{"compound": "Rh3InSn", "space_group": "R-3m", "system": "(01-12) surface", "method": "DFT-r2SCAN", "electron work function [eV]": 4.67}
{"compound": "Pt(111) (Fm-3m) on top of CaS(100) (Fm-3m), fit 2", "method": "r2SCAN+rVV10", "remark": "this method failed a lab check: work of separation", "ideal work of separation (W_sep) [J/m²]": 1.49}
{"compound": "BiOCl(001) (P4/nmm) on a RbYS2(11-20) (R-3m) substrate", "method": "r2SCAN+rVV10 with HSE06 band edges", "VBM of the film relative to the substrate [eV]": -2.57, "CBM of the film relative to the substrate [eV]": -2.43}
{"compound": "NaF(100) (Fm-3m) on top of PtS(101) (P4_2/mmc)", "method": "r2SCAN+rVV10", "ideal work of separation (W_sep) [J/m²]": 0.413, "closest atomic contact across the interface [Å]": 2.24, "interface dipole potential [eV]": -2.28}